Formula & Symmetry & Functional & Remark & ΔH$_{f}$ [eV atom⁻¹] \\
\hline
vacancy-ordered double perovskite K$_{2}$SnI$_{6}$ & Fm-3m & GGA-PBEsol & - & -1.02 \\
SrNi3O4 & Pm-3n & GGA-PBEsol & - & -1.33 \\
NiCo3Al4 & P4/mmm & MS-B86bl & - & -0.64 \\
LaPt2Ge2 & P4/nmm & LAK & doubtful: it includes the strain energy of another functional's geometry & -1.01 \\